HSE06 predicts that Mn₂BaSi₂ [I4/mmm, No. 139] (remark: doubtful: it relaxed to a cell whose proportions differ from the given one's by over 8%; without LO-TO splitting) has a top zone-centre optical mode of 323 1/cm.

r2SCAN gives Pd₂Pt₇ [P6̄2m, No. 189] (remark: without LO-TO splitting) a top zone-centre optical mode of 193 1/cm.

PBEsol gives Bi₂Yb₄O [I4/mmm, No. 139] (remark: without LO-TO splitting) a top zone-centre optical mode of 324 1/cm.

MACE-MPA-0 (machine-learned potential) predicts that Zn₂GePbAs₄ [I4̄2m, No. 121] (remark: without LO-TO splitting) has a top zone-centre optical mode of 244 1/cm.